DFT results

AlH(N(CH3)2)2 adsorbed on Al-terminated D023-ZrAl3(110) was studied in rev-vdW-DF2 (remark: this method missed its lab check on binding energies), where its harmonic Gibbs free energy of adsorption at 10 Pa and 200 °C equals -1.48 eV, its harmonic Gibbs free energy of adsorption at 10 Pa and 300 °C equals -1.17 eV and its harmonic Gibbs free energy of adsorption at 10 Pa and 400 °C equals -0.85 eV.